- CoPtNi3Al3(110) surface (P4mm, No. 99), 10.0 Å slab: r²SCAN+rVV10 WF 5.00 eV
- Ti3Te2Se2 (Pm, No. 6): DFT (r2SCAN) a-axis length 10.14 Å, unit-cell parameter b 3.673 Å, cell length c 10.25 Å, β angle of the conventional unit cell 119.0 degrees
- La2GeBr2 (P-3m1, No. 164), neutral Br antisite on the La site (Br_La), 35 atoms per supercell, pure elements as reference: HSE06+D3(BJ) (remark: doubtful: it includes the strain energy of another functional's geometry) E_form 3.45 eV
- ZnCN2(110) surface (I-42d, No. 122), 6.2 Å slab: DFT-PBEsol (remark: doubtful: the cells may differ in a second way, such as a distortion that only some of them made, so their differences needn't come from the stated change) electron affinity χ 2.75 eV
- Ta3Sn (Pm-3n), Sb substituting for Ta, 1 in 24: DFT-PBEsol ΔE_sub 0.84 eV
- Ga5N2P2Sb(11-20) surface (R3m, No. 160), 3.6 Å slab: HISS+SOC (remark: doubtful: this k-mesh is coarse for a metal) ionization energy 5.95 eV
- Sr4N2BrI (R-3m), C substituting for N, 1 in 8: hybrid DFT (HSE06) calculated HOMO-LUMO energy gap ΔEHL 1.417 eV, net μ_spin per cell 1 μ_B
- Cu2Sb2S5, Sn dopant on a Sb site (Sn_Sb) in a sheet, 1 of 8 replaced: DFT (LDA) WF 6.08 eV
- TiPt2Zn2(001) surface (C2/m, No. 12), 13.3 Å slab: DFT-PBEsol density of electronic states g(E) within roughly 0.2 eV on either side of the Fermi level 0.402 states/eV per atom
- Rh4Ni(001) surface (Immm, No. 71), 6.6 Å slab: WC calculated energy band gap 0.00 eV
- AlBiO4 (Cmmm), (100) surface, 13.0 Å film: DFT-PBEsol calculated energy band gap 0.00 eV
- Ta3TiC4, (11-20) film, about 8 Å thick ({110} on the underlying cubic axes), with V for the outermost Ta: DFT-PBEsol density of electronic states g(E) within roughly 0.2 eV on either side of the Fermi level 0.421 states/eV per atom
- TaSn3S4Se4 (P2/m, No. 10): DFT (r2SCAN) density of electronic states g(E) within roughly 0.4 eV on either side of the Fermi level 0.162 states/eV per atom
- Mn6ZnGeN2 (P4/mmm): DFT (LDA) density of electronic states g(E) within roughly 0.4 eV on either side of the Fermi level 1.270 states/eV per atom, spin polarization near the Fermi level -9.07 %, maximum site-projected spin moment 2.128 μ_B
- Ga5AlP2Sb4 (P3m1), In substituting for Al, 1 in 4: DFT-PBEsol ΔE_sub 0.35 eV
- Ga4Al3N3P4 (Cm, No. 8), C dopant on a N site (C_N) (next to 4 Al), 1 of 9 replaced: MACE-MPA-0 (machine-learned potential) ΔE_sub 2.23 eV
- CaPtPdIn(110) surface (F-43m, No. 216), 7.1 Å slab: MACE-MPA-0 (machine-learned potential) surface energy 0.69 J/m²
- NaOsOCl4 (C2/m, No. 12), 2D slab, N = 2 layers: r²SCAN+D3(BJ) (remark: doubtful) WF 7.10 eV
- Zr2PtNiGe4 (Pm, No. 6), neutral Ni antisite on the Ge site (Ni_Ge) (next to 3 Ge, 2 Ni, 1 Pt and 3 Zr), calculated in a cell of 32 atoms: HSEsol density of electronic states g(E) within roughly 0.4 eV on either side of the Fermi level 0.330 states/eV per atom
- HfZr5P6 (C2/m, No. 12), Ta dopant on a Zr site (Ta_Zr) (site 3 of 3), 1 of 15 replaced: vdW-DF2 density of electronic states g(E) within roughly 0.4 eV on either side of the Fermi level 0.530 states/eV per atom
- MnFeIrAl (R3m, No. 160), Zn dopant on an Ir site (Zn_Ir), 1 of 8 replaced: DFT (r2SCAN) (remark: doubtful: the run may have ended in a false, metastable or unconverged electronic or spin state) spin polarization near the Fermi level -25.79 %, net μ_spin per cell 17.33 μ_B
- Ag2SnSe3 (Cmc21), (010) surface, 3.7 Å film: DFT (LDA) electron affinity χ 4.44 eV
- Ti2FeRh2CuAl2 (P-4m2), neutral Ti-on-Fe antisite, 32-atom cell, from the pure elements: r²SCAN+rVV10 (remark: doubtful: it includes the strain energy of another functional's geometry) E_form -0.14 eV
- RaI4(100) surface (P-1, No. 2), 11.6 Å slab: DFT-PBEsol surface energy 0.16 J/m²
- MgZrPtPd (F-43m, No. 216): DFT (r2SCAN) density of electronic states g(E) within roughly 0.4 eV on either side of the Fermi level 0.568 states/eV per atom
- Mg4LaZn8 (C2/m, No. 12): hybrid DFT (HSE06) density of electronic states g(E) within roughly 0.4 eV on either side of the Fermi level 0.240 states/eV per atom
- CdO (P63/mmc), (10-11) surface, 8.2 Å film: hybrid DFT (HSE06) average distance from each atom to its closest neighbor 2.164 Å, slab thickness between the outermost nuclei 7.221 Å, minimum atomic pair distance r_min 2.097 Å
- Cs2TlCl5(100) surface (I4mm, No. 107), 11.6 Å slab: DFT-PBEsol surface energy 0.09 J/m²
- In2AlAsSb2(100) surface (I-4m2, No. 119), 6.6 Å slab: DFT (r2SCAN) calculated energy band gap 0.37 eV
- NiSi2 (I4/mmm, No. 139), neutral Ni antisite on the Si site (Ni_Si), biaxially strained by -0.75% in the (001) plane, cell of 24 atoms: DFT-PBEsol mean outward relaxation of the nearest neighbours around the defect 0.098 Å, maximum host-atom displacement 0.122 Å
- Zr3TaWC5 (R3m, No. 160): r²SCAN+SOC density of electronic states g(E) within roughly 0.4 eV on either side of the Fermi level 0.256 states/eV per atom
- MnFeSi(10-10) surface (P-62m, No. 189), 10.9 Å slab: hybrid DFT (HSE06) density of electronic states g(E) within roughly 0.2 eV on either side of the Fermi level 0.282 states/eV per atom, spin polarization near the Fermi level -32.26 %, maximum site-projected spin moment 3.834 μ_B